Within DFT-PBE, TaNbS5 (space group I4mm) is found to have an energy of formation of -0.54 eV per atom.
Within DFT-PBEsol, a nanosheet of arsenic triselenide (As2Se3) is found to have an ionization potential of 5.22 eV.
Within DFT-PBE, Ta5TiC3N3 (space group Imm2) (remark: doubtful: it includes the strain energy of another functional's geometry) is found to have an energy of formation of -0.81 eV per atom.
RuCo7 (space group Amm2) (+2% uniaxial deformation along [010], cell otherwise fixed) was studied in SevenNet-l3i5 (machine-learned potential), where its energy relative to the unstrained cell equals 4.163 meV/atom and its uniaxial stress, positive in tension equals 5.784 GPa.
Within rev-vdW-DF2, VSnTiSe6 (space group P3m1) is found to have a density of 5.636 g/cm³, a mean distance to the nearest neighbour of 2.601 Å, a lattice constant a of 3.621 Å, a lattice constant c of 17.94 Å and a mean distance from the Ti site to its 6 nearest neighbours of 2.578 Å.
Within PBE+U, Ba3HgMnO6 (space group R-3c) is found to have a volume of 16.3 Å³ per atom.
Within DFT (r2SCAN), ZnSnN2 (space group Pm) is found to have an energy relative to the Pna21 order of 56.96 meV/atom.
Within DFT-PBEsol, ordered Mg0.5Zn0.5In2O4 (space group F-43m) (remark: doubtful) is found to have a hole mass (harmonic mean over directions) of 1.625 m_e.
IrRhAl6 (space group P-6m2) was studied in DFT (r2SCAN), where its density of states within about 0.2 eV of the Fermi level equals 0.253 states/eV per atom.
LiVO2 (space group I4_1/amd) ([110] axis strained uniaxially by +1.2%) was studied in DFT-PBE, where its net moment equals 0.00 μB per atom.
Sr2ZrPbO6 (space group P4/mmm) was studied in DFT (LDA), where its energy of formation equals -2.83 eV per atom.
Within DFT-PBEsol, MoFeB (space group Fmmm) is found to have a calculated band gap of 0.00 eV.